DFT results

With r2SCAN with semicore states, we obtain for a Ga atom (bonded to 5 O at 1.86 to 2.04 Å) in amorphous Ga2O3 (defect-free, quenched sample 5) (remark: such values missed their lab check; a learned potential made the glass) a ⁷¹Ga quadrupolar coupling constant C_Q of -14.2 MHz. Calculations on a Ga atom (bonded to 4 O; 2.85 Å from the defect) at an O vacancy (charge +2; the missing O was bonded to 3 Ga; nearest metals Ga at 2.6 Å, Ga at 2.7 Å, Ga at 2.8 Å, Ga at 3.0 Å and Ga at 3.4 Å) in amorphous GaZnO_x (Ga/Zn = 5/1) with DFT (r2SCAN) (remark: such values missed their lab check; a learned potential made the glass; the sign means little, as η is near 1) yield a ⁷¹Ga quadrupolar coupling constant C_Q of 20.8 MHz and a quadrupolar asymmetry of 0.94. Calculations on a Ga atom (bonded to 4 O; 2.84 Å from the defect) at an O vacancy holding one H (charge -1; as H on metal; the missing O was bonded to 3 Ga; nearest metals Ga at 1.7 Å, Ga at 1.8 Å, Ga at 2.2 Å, In at 3.2 Å and Ga at 3.4 Å) in amorphous In-Ga oxide (In:Ga = 1:5) with HSE06 on r2SCAN geometries (remark: such values missed their lab check; a learned potential made the glass; metals trap two of the electrons, and in HSE06 such forms are almost never as stable as charge +1) yield a ⁷¹Ga quadrupolar coupling constant C_Q of -19.2 MHz. With LAK on r2SCAN geometries, we obtain for a Ga atom (bonded to 4 O; 2.82 Å from the defect) at interstitial H (charge +1; as a hydroxyl; nearest metals In at 2.5 Å, In at 2.6 Å, In at 2.7 Å, Ga at 2.8 Å and Ga at 2.8 Å) in amorphous InGaO_x (In/Ga = 1/1) (remark: such values missed their lab check; a learned potential made the glass; includes a lasting rearrangement of the glass) a ⁷¹Ga quadrupolar coupling constant C_Q of 15.6 MHz. Calculations on a Ga atom (bonded to 4 O at 1.81 to 1.90 Å) in amorphous InGaO_x (In/Ga = 2/1) (defect-free, quenched sample 6) with LAK on r2SCAN geometries (remark: such values missed their lab check; a learned potential made the glass) yield a ⁷¹Ga quadrupolar coupling constant C_Q of 19.6 MHz. Calculations on a Ga atom (bonded to 4 O; 3.55 Å from the defect) at an O vacancy with one H 6.0 Å away (charge -1; as H on metal; the missing O was bonded to 1 In and 2 Ga; the metals nearest to the vacant site are In at 2.0 Å, Zn at 2.3 Å, Ga at 2.5 Å, Ga at 3.0 Å and In at 3.1 Å) in a-InGaZnO (In:Ga:Zn = 2:3:1) with DFT (r2SCAN) (remark: such values missed their lab check; a learned potential made the glass; it may ionize in a larger cell; metals trap two of the electrons, and in HSE06 such forms are almost never as stable as charge +1) yield a ⁷¹Ga quadrupolar coupling constant C_Q of 8.6 MHz and a quadrupolar asymmetry of 0.48. With DFT (r2SCAN), we obtain for a Ga atom (bonded to 4 O; 3.31 Å from the defect) at an O vacancy (charge 0; the missing O was bonded to 2 Ga and 1 Zn; nearest metals Ga at 1.4 Å, Ga at 1.6 Å, Zn at 2.4 Å, Ga at 3.1 Å and Ga at 3.3 Å) in amorphous GaZnO_x (Ga/Zn = 2/1) (remark: such values missed their lab check; a learned potential made the glass) a ⁷¹Ga quadrupolar coupling constant C_Q of -15.9 MHz and a quadrupolar asymmetry of 0.30. With LAK on r2SCAN geometries, we obtain for a Ga atom (bonded to 4 O; 3.74 Å from the defect) at an O vacancy holding one H (charge +1; as H on metal; the missing O was bonded to 2 Ga and 1 Zn; nearest metals Ga at 1.9 Å, Ga at 1.9 Å, Zn at 2.3 Å, Zn at 3.6 Å and Zn at 3.7 Å) in a-InGaZnO (In:Ga:Zn = 1:4:1) (remark: such values missed their lab check; a learned potential made the glass) a ⁷¹Ga quadrupolar coupling constant C_Q of 21.9 MHz. With LAK on r2SCAN geometries, we obtain for a Ga atom (bonded to 4 O; 3.57 Å from the defect) at interstitial H (charge -1; as H on metal; nearest metals Ga at 1.7 Å, In at 2.1 Å, Ga at 2.5 Å, Ga at 3.1 Å and Ga at 3.4 Å) in amorphous InGaO_x (In/Ga = 1/2) (remark: such values missed their lab check; a learned potential made the glass; usually not the lowest form at this charge) a ⁷¹Ga quadrupolar coupling constant C_Q of 20.9 MHz. With LAK on r2SCAN geometries, we obtain for a Ga atom (bonded to 4 O; 2.57 Å from the defect) at interstitial H (charge -1; as a hydroxyl; nearest metals In at 2.4 Å, Zn at 2.4 Å, In at 2.5 Å, Ga at 2.6 Å and In at 3.1 Å) in a-InGaZnO (In:Ga:Zn = 3:2:1) (remark: such values missed their lab check; a learned potential made the glass; metals trap two of the electrons, and in HSE06 such forms are almost never as stable as charge +1) a ⁷¹Ga quadrupolar coupling constant C_Q of 13.7 MHz. Calculations on a Ga atom (bonded to 4 O; 3.54 Å from the defect) at interstitial H (charge +1; as a hydroxyl; nearest metals Ga at 2.4 Å, Zn at 2.4 Å, Ga at 3.0 Å, Zn at 3.1 Å and Zn at 3.5 Å) in amorphous GaZnO_x (Ga/Zn = 1/1) with HSE06 on r2SCAN geometries (remark: such values missed their lab check; a learned potential made the glass) yield a ⁷¹Ga quadrupolar coupling constant C_Q of 21.8 MHz.